Relaxed structures from a DFT study of the reaction MoF5* → MoF4* + F* on Si-terminated Mo3Si(110) precovered with 7.4 Cl per nm²

They can include metastable forms and reference structures, such as a clean host or a free molecule. Learned potentials proposed many of the starting structures, and made any amorphous part.

A slab (Cl10Mo48Si24), relaxed in rev-vdW-DF2 with the first 32 atoms held:
82
Lattice="11.9807 0 0 -3.9936 11.2955 0 0 0 22.5" pbc="T T F"
Si 5.99 0 6
Si 9.984 1.412 6
Si 1.997 2.824 6
Si 5.99 4.236 6
Si -1.997 5.648 6
Si 1.997 7.06 6
Si 5.99 8.472 6
Si -1.997 9.884 6
Mo 0.499 0.706 6.865
Mo 3.494 0.706 6.865
Mo -0.499 3.53 6.865
Mo 8.486 3.53 6.865
Mo 4.493 6.354 6.865
Mo 7.488 6.354 6.865
Mo 0.499 9.178 6.865
Mo 3.494 9.178 6.865
Mo 7.987 0.706 7.729
Mo 5.99 2.118 7.729
Mo 3.994 3.53 7.729
Mo 1.997 4.942 7.729
Mo 0 6.354 7.729
Mo -1.997 7.766 7.729
Mo 7.987 9.178 7.729
Mo 5.99 10.589 7.729
Mo 1.498 2.118 8.594
Mo 10.483 2.118 8.594
Mo 6.489 4.942 8.594
Mo 9.485 4.942 8.594
Mo 2.496 7.766 8.594
Mo 5.491 7.766 8.594
Mo -1.498 10.589 8.594
Mo 1.498 10.589 8.594
Si 4.021 1.436 9.416
Si 7.976 2.852 9.445
Si -0.001 4.231 9.418
Si 7.98 7.068 9.424
Si -0.001 8.475 9.431
Si -3.987 11.29 9.413
Si 3.995 5.637 9.46
Si 4.015 9.901 9.452
Mo 9.453 0.665 10.337
Mo 6.566 0.778 10.308
Mo 1.454 6.252 10.328
Mo -1.471 6.427 10.324
Mo -2.58 9.086 10.337
Mo 6.54 9.258 10.337
Mo 5.421 3.5 10.434
Mo 2.561 3.597 10.351
Mo 2.003 0.725 11.078
Mo 0.011 2.141 11.122
Mo 10.016 3.55 11.132
Mo 8.039 4.984 11.136
Mo 5.995 6.366 11.124
Mo 3.985 7.761 11.106
Mo 1.994 9.233 11.132
Mo -0.003 10.606 11.099
Mo 7.681 2.219 12.036
Mo -0.482 7.877 12.012
Mo 7.599 10.797 12.012
Mo 4.324 1.902 12.056
Mo 0.451 4.804 12.085
Mo 4.415 10.534 12.115
Mo 3.457 5.045 12.19
Mo 8.337 7.539 12.203
Si 1.949 7.203 12.594
Si 6.082 0.064 12.713
Si 5.956 8.457 12.657
Si -1.985 9.865 12.665
Si 1.995 2.717 12.819
Si 6.172 4.239 12.753
Si -1.934 5.65 12.829
Si 10.008 1.394 12.866
Cl 1.77 5.66 14.197
Cl 4.903 5.081 14.345
Cl -3.228 10.603 14.326
Cl 4.847 0.895 14.393
Cl 7.336 3.113 14.367
Cl 5.079 9.335 14.439
Cl 8.034 7.456 14.559
Cl 10.248 1.592 14.946
Cl 1.73 2.531 14.907
Cl -1.678 5.112 14.851
